Simulation summary

With hybrid DFT (HSE06), we obtain for substitutional Ni (NiSi) in Si (ground-state configuration in each charge state) (remark: the spin is unsure) a lowest principal elastic dipole moment at charge 0 (positive sign: defect expands the lattice) of -10.3 eV, a median of the three elastic dipole tensor eigenvalues for the defect with charge 0 (positive when the crystal tends to expand) of -10.0 eV and a largest eigenvalue of the defect force-dipole tensor at charge 0 (positive when the defect expands the lattice) of 4.9 eV.
Calculations on a complex of Si substituting for Ga and H at an interstitial site (Si$_\text{Ga}$–H$_\text{i}$) in GaN (ground-state configuration in each charge state) with hybrid DFT (HSE06) (remark: not checked against measurements) yield a lowest principal elastic dipole moment at charge 0 (positive sign: defect expands the lattice) of -6.2 eV, a median of the three elastic dipole tensor eigenvalues for the defect with charge 0 (positive when the crystal tends to expand) of -3.1 eV and a largest eigenvalue of the defect force-dipole tensor at charge 0 (positive when the defect expands the lattice) of -1.0 eV.
Calculations on a complex of N substituting for O and Cu at an interstitial site (N$_\text{O}$–Cu$_\text{i}$) in monoclinic HfO$_{2}$ [P2$_{1}$/c, #14] (ground-state configuration in each charge state) with DFT (r2SCAN) (remark: the supercell may bias an open shell's anisotropy; not checked against measurements) yield a minimum eigenvalue of the elastic dipole tensor P(q = +1), electron chemical potential at the VBM (positive for a defect that expands the host) of 2.4 eV, a middle of the three eigenvalues of the elastic dipole P, charge state q = +1, Fermi level pinned at the VBM, P > 0 for expansion of 9.4 eV and a highest principal component of the elastic dipole tensor, P$_{max}$ (charge state +1, Fermi level at the valence band maximum, positive for expansion of the host) of 15.0 eV.
With DD-r2SCAN, we obtain for a complex of a native C interstitial and O at an interstitial site (C$_\text{i}$–O$_\text{i}$) in 4H-SiC (ground-state configuration in each charge state) (remark: not checked against measurements) a lowest principal elastic dipole moment at charge 0 (positive sign: defect expands the lattice) of 10.1 eV, a median of the three elastic dipole tensor eigenvalues for the defect with charge 0 (positive when the crystal tends to expand) of 17.0 eV and a largest eigenvalue of the defect force-dipole tensor at charge 0 (positive when the defect expands the lattice) of 51.3 eV.
Calculations on Mn substituting for Si (MnSi) in beta-Si$_{3}$N$_{4}$ [P6$_{3}$/m, #176] (ground-state configuration in each charge state) with DD-r2SCAN (remark: the supercell may bias an open shell's anisotropy; not checked against measurements) yield a minimum eigenvalue of the elastic dipole tensor P(q = -1), electron chemical potential at the VBM (positive for a defect that expands the host) of 7.7 eV, a middle of the three eigenvalues of the elastic dipole P, charge state q = -1, Fermi level pinned at the VBM, P > 0 for expansion of 15.2 eV and a highest principal component of the elastic dipole tensor, P$_{max}$ (charge state -1, Fermi level at the valence band maximum, positive for expansion of the host) of 16.6 eV.
With DFT (r2SCAN), we obtain for Cd on Si's site in α-quartz SiO2 [P3221] (in its lowest form at each charge) (remark: a doubtful state; depends on the cell's size; not checked against measurements) a lowest principal elastic dipole moment at charge 0 (positive sign: defect expands the lattice) of -15.3 eV, a median of the three elastic dipole tensor eigenvalues for the defect with charge 0 (positive when the crystal tends to expand) of 1.7 eV and a largest eigenvalue of the defect force-dipole tensor at charge 0 (positive when the defect expands the lattice) of 16.4 eV.
With hybrid DFT (HSE06), we obtain for a complex of N substituting for O and Si substituting for Ga (NO–SiGa) in InGaZnO$_{4}$ [P2/m, #10] (ordered cations, ground-state configuration in each charge state) (remark: not checked against measurements) a lowest principal elastic dipole moment at charge 0 (positive sign: defect expands the lattice) of -6.7 eV, a median of the three elastic dipole tensor eigenvalues for the defect with charge 0 (positive when the crystal tends to expand) of -3.9 eV and a largest eigenvalue of the defect force-dipole tensor at charge 0 (positive when the defect expands the lattice) of 0.0 eV.
Calculations on Mg on Al's site next to interstitial H in wurtzite AlN [P63mc] (in its lowest form at each charge) with hybrid DFT (HSE06) (remark: not checked against measurements) yield a minimum eigenvalue of the elastic dipole tensor P(q = +1), electron chemical potential at the VBM (positive for a defect that expands the host) of 6.3 eV, a middle of the three eigenvalues of the elastic dipole P, charge state q = +1, Fermi level pinned at the VBM, P > 0 for expansion of 10.3 eV and a highest principal component of the elastic dipole tensor, P$_{max}$ (charge state +1, Fermi level at the valence band maximum, positive for expansion of the host) of 12.3 eV.
With DFT (PBEsol), we obtain for Pt at an interstitial site (Pt$_\text{i}$) in HfZrO$_{4}$ [Pc, #7] (chemically ordered alloy, most stable configuration on the diffusion path) (remark: a rival form or path lies close; not checked against measurements) a lowest principal elastic dipole moment at charge 0 (positive sign: defect expands the lattice) of 22.6 eV, a median of the three elastic dipole tensor eigenvalues for the defect with charge 0 (positive when the crystal tends to expand) of 29.2 eV and a largest eigenvalue of the defect force-dipole tensor at charge 0 (positive when the defect expands the lattice) of 34.3 eV.
With DD-r2SCAN, we obtain for Zr substituting for Al (ZrAl) in alpha-Al$_{2}$O$_{3}$ (ground-state configuration in each charge state) (remark: not checked against measurements) a minimum eigenvalue of the elastic dipole tensor P(q = +1), electron chemical potential at the VBM (positive for a defect that expands the host) of 17.0 eV, a middle of the three eigenvalues of the elastic dipole P, charge state q = +1, Fermi level pinned at the VBM, P > 0 for expansion of 17.0 eV and a highest principal component of the elastic dipole tensor, P$_{max}$ (charge state +1, Fermi level at the valence band maximum, positive for expansion of the host) of 19.6 eV.